Calculations on the reaction Ru(dmbd)(CO)3 → Ru(dmbd)(CO)2* + CO (Ru(dmbd)(CO)3 = tricarbonyl(2,3-dimethylbutadiene)ruthenium) on F-terminated amorphous HfO₂ (6.7 F nm⁻²) (1.19 nm² cell, gas at 10 Pa) with transition-state theory on r²SCAN+rVV10 (remark: this method missed its lab check on sticking probabilities; one patch of a glass that a learned potential made; the slab has a lower form) yield a lg(r_net / s⁻¹) per site, competing pathways excluded, T = 150 °C of -3.8, a lg(r_net / s⁻¹) per site, competing pathways excluded, T = 250 °C of -3.4, a lg(r_net / s⁻¹) per site, competing pathways excluded, T = 350 °C of -3.1 and a lg(r_net / s⁻¹) per site, competing pathways excluded, T = 450 °C of -2.9.

Calculations on the reaction [C6H6N]* + Hf(MeCp)2Me2 → Me* + [C6H6N]Hf(MeCp)2Me (Hf(MeCp)2Me2 = dimethylbis(methylcyclopentadienyl)hafnium) at a full inhibitor layer of aniline (bound by aniline → C6H6N* + ½ H2; 5.4 per nm²), less one molecule per cell, on clean Cu(111) surface (1.48 nm² cell, gas at 10 Pa) with transition-state theory on r²SCAN+rVV10 (remark: not checked against measurements; a higher saddle may lie on the way; a lower path may exist; a surface atom is drawn up, over an unknown barrier; an inhibitor lifts off the surface, over an unknown barrier; an unconfirmed saddle; with estimated vibrations) yield an Arrhenius activation energy E_a with the adsorbed state as initial state, T = 250 °C of 2.66 eV, a log10 of the prefactor of the reaction from the adsorbed state in s⁻¹ at 250 °C of 12.2, a base-10 logarithm of the unimolecular rate constant from the adsorbed state in s⁻¹ at 250 °C of -13.4, a decadic logarithm of the reverse reaction rate constant, k in s⁻¹, at 250 °C of 6.5 and a log10 of the reactive sticking probability at 250 °C of -26.3.

Calculations on tricarbonyl(cycloheptatriene)molybdenum adsorbed on a full inhibitor layer of 3-hexyne (bound by hexyne → C6H9* + ½ H2; 2.8 per nm²), less one molecule per cell, on bare TiN(100) (1.78 nm² cell) with transition-state theory on rev-vdW-DF2//r²SCAN+rVV10 (remark: not checked against measurements; its electronic state is in doubt; with estimated vibrations) yield an Arrhenius E_a for molecular desorption at 250 °C of 0.94 eV, a log10 of the molecular desorption rate constant in s⁻¹ at 150 °C of 9.0, a log10 of the molecular desorption rate constant in s⁻¹ at 250 °C of 11.2 and a log10 of the molecular desorption rate constant in s⁻¹ at 350 °C of 12.6.

With optB88-vdW//r²SCAN+rVV10, we obtain for the reaction [C4H9S]* + TiBr4 → Br* + [C4H9S]TiBr3 at a full inhibitor layer of butanethiol (bound by BuSH → C4H9S* + ½ H2; 5.7 per nm²) on clean Ru(0001) surface (1.57 nm² cell) (remark: not checked against measurements; from a constrained structure, not a true saddle; the top may be a constrained point on the way into the layer) a transition-state level, with the zero of energy at the separated reactants of 2.31 eV.

With rev-vdW-DF2//r²SCAN+rVV10, we obtain for trichloro(cyclopentadienyl)hafnium adsorbed on a full inhibitor layer of (dimethylamino)trimethylsilane (bound by SiMe3(NMe2) → SiC5H14N* + ½ H2; 2.0 per nm²) on clean W(110) surface (1.48 nm² cell) (remark: not checked against measurements) an energy of molecular adsorption, with negative values meaning bound of -0.48 eV.

With transition-state theory on ωB97M-V//r²SCAN+rVV10, we obtain for the reaction C5H10F3OSi* + H* → C5H11F3OSi at a full inhibitor layer of (dimethylamino)dimethyl(3,3,3-trifluoropropyl)silane (bound by SiMe2(C2H4CF3)(NMe2) + H* → SiC5H10F3* + C2H7N; 2.1 per nm²) on a-SiO₂ with a surface OH coverage of 4.1 per nm² (1.45 nm² cell) (remark: r2SCAN+rVV10 missed its lab check on layers' densities and losses; one patch of a glass that a learned potential made; the reference surface relaxed to a lower form; the slab has a lower form) a −k_B d ln k_des/d(1/T) of the gaseous product at 250 °C of 0.83 eV and a log10 of the rate coefficient for desorption of the gaseous product in s⁻¹ at 250 °C of 9.8.

Calculations on tetrakis(dimethylamido)hafnium adsorbed on a full inhibitor layer of pinacolborane (bound by HBpin + H* → BC6H12O2* + H2; 1.7 per nm²), less one molecule per cell, on NH₂/NH-terminated amorphous Si₃N₄ (4.3 NH₂/nm², 4.3 NH/nm²) (1.16 nm² cell, gas at 10 Pa) with transition-state theory on r²SCAN+rVV10 (remark: not checked against measurements; crowded by its periodic images; one patch of a glass that a learned potential made; the slab has a lower form; with estimated vibrations) yield a log10 of the equilibrium fractional coverage by the intact molecule at 250 °C, ignoring reactions of -8.8.